With HSE06, we obtain for Hf_Al-Si_Al in w-aluminum nitride (charge +1, spin 1/2, about C1 symmetry, nucleus: Al with 4 N at 1.87 to 1.95 Å, 3.26 Å from the atom with the most spin) (remark: sensitive to the k-mesh) a quadrupole coupling eQVzz/h of ²⁷Al of 4.19 MHz, a field-gradient asymmetry η of 0.65, a net spin on the atom (in its Voronoi cell) of 0.010 electrons, a net s spin on the atom (in its PAW sphere) of 0.001 electrons, a net p spin on the atom (in its PAW sphere) of 0.003 electrons and a net d spin on the atom (in its PAW sphere) of 0.001 electrons.

Calculations on Si_Al-Si_Al in θ-aluminum oxide (#12) (charge -1, spin 1/2, on the Al site with 4 O at a mean 1.77 Å and the Al site with 6 O at a mean 1.93 Å, about Cs symmetry, nucleus: Al with 6 O at 1.84 to 1.98 Å, 3.23 Å from the atom with the most spin, mean of 2 alike) with r2SCAN on HSE06 geometries (remark: this charge is never the stable one) yield a quadrupole coupling eQVzz/h of ²⁷Al of -4.13 MHz and a net spin on the atom (in its Voronoi cell) of 0.012 electrons.